DFT results

AM05 predicts that eta-Mn3N2 in I4/mmm, #139 (spins ferromagnetic) has a calculated band gap of 0.0 eV. r2SCAN+D3(BJ) gives monoclinic C10H24P2O4 in C2/m, #12 (-1% uniaxial strain along [001]) an average electron effective mass of 1.99 m₀.